Calculated properties

Compound; Case; Theory; Hole mass (harmonic mean over directions) [m_e]
cubic double perovskite Sr2GaSbO6; ε_biax = -1% in the (110) plane; rSCAN; 0.982